DFT-r2SCAN predicts that RhCuGa2 in I-4m2 has a mass density of 9.451 g cm⁻³, an average nearest-neighbour interatomic distance of 2.557 Å, a lattice constant a of 3.616 Å, a unit-cell edge length c of 8.219 Å and an average Rh-site bond length (12 nearest neighbors) of 2.677 Å.
DFT-PBEsol gives monoclinic MnCrAlB2 in C2/m a mass density of 5.731 g cm⁻³, an average nearest-neighbour interatomic distance of 1.992 Å, a lattice constant a of 5.741 Å, a lattice parameter b of 5.771 Å, a unit-cell edge length c of 5.626 Å and a lattice angle β of the conventional cell of 104.8 degrees.
DFT-r2SCAN predicts that monoclinic AlGa2SbO7 in Cm has a mass density of 5.087 g cm⁻³, an average nearest-neighbour interatomic distance of 1.844 Å, a lattice constant a of 6.467 Å, a lattice parameter b of 8.289 Å, a unit-cell edge length c of 5.193 Å and a lattice angle β of the conventional cell of 110.2 degrees.
In the lab, V3Pd (Pm-3n) shows a = 4.828 Å (A15). DFT-r2SCAN predicts that A15 V3Pd has a mass density of 7.852 g cm⁻³, an average nearest-neighbour interatomic distance of 2.464 Å, a lattice constant a of 4.786 Å and a mean bond length at the Pd site for 12-fold coordination of 2.676 Å.
DFT-r2SCAN gives tetragonal AgCuCdSnSe4 in I-4 a mass density of 5.692 g cm⁻³, an average nearest-neighbour interatomic distance of 2.492 Å, a lattice constant a of 5.984 Å, a unit-cell edge length c of 11.71 Å and an average Sn-site bond length (4 nearest neighbors) of 2.579 Å.
DFT-PBEsol predicts that trigonal InPt2Te3 in P-3m1 has a mass density of 10.43 g cm⁻³, an average nearest-neighbour interatomic distance of 2.778 Å, a lattice constant a of 4.038 Å, a unit-cell edge length c of 10.01 Å and an average Pt-site bond length (6 nearest neighbors) of 2.752 Å.
DFT-HSE06 gives orthorhombic Y4GaN5 in Immm a mass density of 6.044 g cm⁻³, an average nearest-neighbour interatomic distance of 2.334 Å, a lattice constant a of 3.365 Å, a lattice parameter b of 4.841 Å, a unit-cell edge length c of 16.71 Å and an average Y-site bond length (6 nearest neighbors) of 2.406 Å.
DFT-r2SCAN gives tetragonal Hf3ZrC2N2 in P4mm a mass density of 11.57 g cm⁻³, an average nearest-neighbour interatomic distance of 2.261 Å, a lattice constant a of 3.248 Å, a unit-cell edge length c of 9.238 Å and an average Zr-site bond length (6 nearest neighbors) of 2.298 Å.